Formula	Method	Remark	Result
reaction NH* → H* + N* on Ni/Si-terminated NiSi(010) (axes b < a < c)	harmonic transition-state theory on optB88-vdW//rev-vdW-DF2	the same calculation in rev-vdW-DF2 missed its lab check on barriers	log10 k$_{fwd}$ (s⁻¹) at 200 °C -0.1; log10 k$_{fwd}$ (s⁻¹) at 300 °C 2.3; log10 k$_{fwd}$ (s⁻¹) at 400 °C 3.9; log₁₀(k_−1/s⁻¹), reverse step, per site with θ = 1 for each reacting adsorbate, T = 300 °C 2.5
AlH(CH$_3$)I* ⟶ Al(CH$_3$)I* + H* at the Al-terminated (110) facet of γ-phase TiAl	harmonic transition-state theory on rev-vdW-DF2	this method missed its lab check on barriers; the saddle has no imaginary mode on a rigid slab; the saddle is mainly another motion than the bond's breaking	log10 k$_{fwd}$ (s⁻¹) at 200 °C 12.6; log10 k$_{fwd}$ (s⁻¹) at 300 °C 12.6; log10 k$_{fwd}$ (s⁻¹) at 400 °C 12.6; log₁₀(k_−1/s⁻¹), reverse step, per site with θ = 1 for each reacting adsorbate, T = 300 °C 8.0; reactive sticking coefficient at 300 °C (log10) 0.0
decomposition of surface-bound SiI$_2$OH to surface-bound SiI$_2$ and OH on silicon-terminated Mo$_3$Si(110)	harmonic transition-state theory on r2SCAN+rVV10//rev-vdW-DF2	the same calculation in rev-vdW-DF2 missed its lab check on barriers	log10 k$_{fwd}$ (s⁻¹) at 200 °C 1.4; log10 k$_{fwd}$ (s⁻¹) at 300 °C 3.3; log10 k$_{fwd}$ (s⁻¹) at 400 °C 4.7; log₁₀(k_−1/s⁻¹), reverse step, per site with θ = 1 for each reacting adsorbate, T = 300 °C 7.5
decomposition of adsorbed CCHCC to adsorbed CHCC and adsorbed atomic carbon on the Ru(0001) surface	harmonic transition-state theory on optB88-vdW//rev-vdW-DF2	the same calculation in rev-vdW-DF2 missed its lab check on barriers	log10 k$_{fwd}$ (s⁻¹) at 200 °C 2.1; log10 k$_{fwd}$ (s⁻¹) at 300 °C 4.1; log10 k$_{fwd}$ (s⁻¹) at 400 °C 5.4; log₁₀(k_−1/s⁻¹), reverse step, per site with θ = 1 for each reacting adsorbate, T = 300 °C 2.8